* C (Fd-3m, #227), H on an interstitial site at the Frank sessile partial dislocation of interstitial type, Burgers vector 1/3⟨111⟩, line along ⟨110⟩, fault plane (111), core structure: 5/7 ring, with every atom fourfold, one defect per 10.1 Å of line: DFT (r2SCAN) distance from H to its nearest atom (at the core, charge 0) 1.09 Å, Löwdin charge of H (at the core, charge 0) 0.18 e, Hirshfeld moment of H (at the core, charge 0) 0.04 μB, distance of its best site from the core's centre (charge 0) 1.5 Å, excess Voronoi volume of its best site in the clean core (charge 0) 9.5 %